DFT results

Interstitial Al in Al5Mo [R-3c] was studied in GGA-PBEsol (remark: the same calculation in r2SCAN missed its lab check on diffusion in compounds; a lower path may exist), where its migration barrier (along c) equals 0.39 eV and its activation energy of diffusion, formation plus migration (along c, stoichiometric crystal at 300 °C) equals 4.88 eV.
N diffusing interstitially in Pt [Fm-3m] (path: the lowest for long-range travel) was studied in RPBE, where its migration barrier equals 1.62 eV.
Cu diffusing by the vacancy mechanism in Al1 C1 Ta2 [P6<sub>3</sub>/mmc] (on Al's site, paired with a vacancy of Al) was studied in r²SCAN (remark: not checked against measurements; activation energies built on it missed their lab check), where its migration barrier (within the (001) plane) equals 0.67 eV and its top of the highest hop in which the guest moves (above the lowest guest-vacancy pair) equals 0.56 eV.
Al diffusing by the vacancy mechanism in Ru [P6<sub>3</sub>/mmc] (on Ru's site, paired with a vacancy of Ru) was studied in PBEsol on r2SCAN geometries (remark: not checked against measurements), where its migration barrier (in all three dimensions) equals 2.20 eV, its top of the highest hop in which the guest moves (above the lowest guest-vacancy pair) equals 0.88 eV and its solute-vacancy binding energy (positive if they attract) equals 0.26 eV.